Simulation summary

Task: estimate the PET-MAD-S 1.6 (machine-learned potential) result for phosphorus incorporated on the carbon sublattice in hexagonal lanthanum cobalt copper carbide (LaCo<sub>3</sub>CuC) (P6/mmm, hexagonal) (on 1 of 6 sublattice sites).
Answer: substitution energy -1.01 eV

Task: estimate the HSE06 result for cadmium incorporated on the potassium sublattice in orthorhombic perovskite KNbO<sub>3</sub> (on 1 of 6 sublattice sites).
Answer: substitution energy 3.52 eV

Task: estimate the PBEsol result for vanadium incorporated on the chromium sublattice in hexagonal chromium nitride (CrN<sub>2</sub>) (P6<sub>3</sub>/mmc, hexagonal) (on 1 of 18 sublattice sites).
Answer: substitution energy -0.48 eV

Q: What does MACE-MPA-0 (machine-learned potential) give for bismuth incorporated on the selenium sublattice (site 4 of 4) in monoclinic MgCd<sub>2</sub>SSe<sub>2</sub> (Cm, monoclinic) (on 1 of 12 sublattice sites)?
A: The substitution energy is 2.60 eV.

Q: What does PBEsol give for silver incorporated on the iron sublattice in L12 Fe<sub>3</sub>Pt (Pm-3m, cubic) (on 1 of 24 sublattice sites)?
A: The substitution energy is 0.79 eV.

Task: estimate the rev-vdW-DF2 result for cadmium incorporated on the silver sublattice in tetragonal silver chloride (AgCl) (P4<sub>2</sub>/mnm, tetragonal) (on 1 of 16 sublattice sites) (remark: doubtful: it includes the strain energy of another functional's geometry).
Answer: substitution energy -0.03 eV

Q: What does HSE06 give for La replacing Ba in Ba₂ScRuO₆ (#225) (1/6 substitution) (remark: not the ground state)?
A: The substitution energy is -1.74 eV.

Q: What does PET-MAD-S 1.6 (machine-learned potential) give for sulfur incorporated on the selenium sublattice (next to 4 Ag and 2 Bi) in monoclinic silver bismuth selenide (Ag<sub>3</sub>BiSe<sub>4</sub>) (C2/m, monoclinic) (on 1 of 16 sublattice sites)?
A: The substitution energy is 0.04 eV.

Task: estimate the r2SCAN result for niobium incorporated on the vanadium sublattice in cubic V-W-Fe compound V<sub>2</sub>WFe (Fm-3m, cubic) (on 1 of 16 sublattice sites).
Answer: substitution energy 0.56 eV

Q: What does SevenNet-l3i5+D3(BJ) (machine-learned potential) give for N substituting for O (6-fold site) in La2O3 (C2/m) (under -1% of biaxial strain in the (11-20) plane, 1 in 18)?
A: The substitution energy is 5.08 eV.

Task: estimate the HSE06 result for scandium incorporated on the aluminum sublattice in high-temperature hexagonal BaAl<sub>2</sub>O<sub>4</sub> (on 1 of 12 sublattice sites).
Answer: substitution energy -0.19 eV

Q: What does r2SCAN give for nickel incorporated on the tantalum sublattice in D022 TaPd<sub>3</sub> (I4/mmm, tetragonal) (on 1 of 9 sublattice sites)?
A: The substitution energy is 1.79 eV.

Task: estimate the PET-OMAD-S (machine-learned potential) result for germanium incorporated on the carbon sublattice (next to 3 Nb and 1 Si) in trigonal NbMo<sub>2</sub>SiC<sub>4</sub> (P3m1, trigonal) (on 1 of 16 sublattice sites).
Answer: substitution energy 1.26 eV

Q: What does PET-OMat-S (machine-learned potential) give for silver incorporated on the tin sublattice (site 1 of 2) in rhombohedral tin sulfide (SnS<sub>2</sub>) (R-3m, rhombohedral) (on 1 of 12 sublattice sites) (remark: doubtful: it includes the strain energy of another functional's geometry)?
A: The substitution energy is 2.63 eV.

Task: estimate the PBEsol result for arsenic incorporated on the germanium sublattice in orthorhombic rubidium cadmium germanide (Rb<sub>2</sub>CdGe) (Cmcm, orthorhombic) (on 1 of 8 sublattice sites) (remark: doubtful).
Answer: substitution energy -0.80 eV

Q: What does BEEF-vdW give for copper at a substitutional site (site 1 of 4) in cubic Mn (I-43m, cubic) (on 1 of 29 sublattice sites) (remark: doubtful: it includes the strain energy of another functional's geometry)?
A: The substitution energy is -0.01 eV.

Task: estimate the r²SCAN+D3(BJ) result for ruthenium at a substitutional site in Ge (on 1 of 54 sublattice sites).
Answer: substitution energy 1.26 eV

Task: estimate the r²SCAN+rVV10 result for arsenic incorporated on the germanium sublattice (site 1 of 8) in trigonal SnGe<sub>8</sub>Si<sub>3</sub> (P3m1, trigonal) (on 1 of 32 sublattice sites).
Answer: substitution energy 0.45 eV

Task: estimate the r2SCAN result for gallium incorporated on the germanium sublattice in tetragonal Be<sub>2</sub>SnGeAs<sub>4</sub> (I-4, tetragonal) (on 1 of 4 sublattice sites).
Answer: substitution energy -0.19 eV

Task: estimate the r2SCAN result for Si substituting for As (site 2 of 3) in In5AlN3As3 (Cm) (1 in 9).
Answer: substitution energy 1.64 eV

Q: What does SevenNet-l3i5 (machine-learned potential) give for Br substituting for F (6-fold site) in Rb2PdF5 (P4/mmm) (1 in 20)?
A: The substitution energy is 2.28 eV.

Q: What does PET-OMAD-S (machine-learned potential) give for molybdenum incorporated on the niobium sublattice in monoclinic palladium niobium sulfide (PdNb<sub>2</sub>S<sub>6</sub>) (C2/m, monoclinic) (on 1 of 6 sublattice sites) (remark: doubtful: it includes the strain energy of another functional's geometry)?
A: The substitution energy is 1.20 eV.

Q: What does LDA give for calcium incorporated on the scandium sublattice in tetragonal scandium cadmium selenide (Sc<sub>2</sub>CdSe<sub>4</sub>) (I4<sub>1</sub>/amd, tetragonal) (on 1 of 8 sublattice sites) (remark: doubtful: it includes the strain energy of another functional's geometry)?
A: The substitution energy is 1.20 eV.

Q: What does PET-OMAD-S (machine-learned potential) give for indium incorporated on the gallium sublattice in monoclinic gallium aluminum antimonide (GaAl<sub>2</sub>Sb<sub>3</sub>) (P2, monoclinic) (on 1 of 4 sublattice sites)?
A: The substitution energy is 0.15 eV.